Simulation summary

tetragonal La4YGa5 (P4/mmm, #123) by AM05 (remark: doubtful: it includes the strain energy of another functional's geometry) → ΔHf -0.56 eV/atom
hexagonal Ba3RuN3 (P63/m, #176) by r²SCAN+SOC (remark: doubtful: it includes the strain energy of another functional's geometry) → ΔHf -0.63 eV/atom
tetragonal Ir4MgZnAl2 (I4/mmm, #139) by DFT (LDA) → ΔHf -0.72 eV/atom
Y4Ag (I4/mmm) by SOGGA (remark: doubtful: it includes the strain energy of another functional's geometry) → ΔHf -0.07 eV/atom
orthorhombic RuNi3Pt2 (Amm2, #38) by SevenNet-0 (machine-learned potential) → ΔHf 0.05 eV/atom
rhombohedral Sr2PtNiO6 (R-3, #148) by DFT-PBEsol → ΔHf -1.59 eV/atom
B8 BaO by BLYP (remark: doubtful: it includes the strain energy of another functional's geometry) → ΔHf -2.77 eV/atom [observed: BaO (Fm-3m): formation enthalpy -553.5 kJ/mol]
Ga2Al3BSb5As (Cm) by DFT (r2SCAN) → ΔHf -0.10 eV/atom
tetragonal W5Ir4Ni (P4/mmm, #123) by hybrid DFT (HSE06) (remark: doubtful: it includes the strain energy of another functional's geometry) → ΔHf -0.20 eV/atom
tetragonal NbVRu2 (P4/mmm, #123) by r²SCAN+rVV10 → ΔHf -0.30 eV/atom
tetragonal Be2SnSiAs4 (I-4, #82) by DFT (LDA) (remark: doubtful: it includes the strain energy of another functional's geometry) → ΔHf -0.17 eV/atom
orthorhombic ordered RbCl0.2I0.8 (Immm, #71) by PET-OMat-S (machine-learned potential) → ΔHf -1.70 eV/atom
hexagonal Ba2Mg6Ge3 (P-62m, #189) by DFT-PBEsol → ΔHf -0.37 eV/atom
rhombohedral InAl4P4As (R3m, #160) by PET-OMAD-S+D3(BJ) (machine-learned potential) → ΔHf -0.39 eV/atom
orthorhombic ordered Mg0.4Zn0.6S (Imm2, #44) by hybrid DFT (HSE06) → ΔHf -1.21 eV/atom
monoclinic Y2TaNbSe8 (C2, #5) by DFT (LDA) (remark: doubtful: it includes the strain energy of another functional's geometry) → ΔHf -1.15 eV/atom
ScZrCoZn (F-43m) by hybrid DFT (HSE06) → ΔHf -0.14 eV/atom
orthorhombic CaAu5GaGe (Imm2, #44) by DFT (r2SCAN) → ΔHf -0.33 eV/atom
La2Cu6P3 (P-62m) by DFT-PBEsol → ΔHf -0.63 eV/atom
Cs2BaHg2S4 (C2/m) by PET-OMAD-S (machine-learned potential) → ΔHf -1.03 eV/atom
Ba2Sr2PbTe5 (Amm2) by PET-MAD-S 1.6 (machine-learned potential) → ΔHf -1.77 eV/atom
BiTeSeCl4 (P-1) by r²SCAN+D3(BJ) → ΔHf -0.81 eV/atom
monoclinic Mo2WMn6Si3 (C2/m, #12) by PET-OMat-S (machine-learned potential) → ΔHf -0.26 eV/atom
monoclinic CdGa2GeO6 (C2/c, #15) by MACE-MPA-0+D3(BJ) (machine-learned potential) → ΔHf -1.81 eV/atom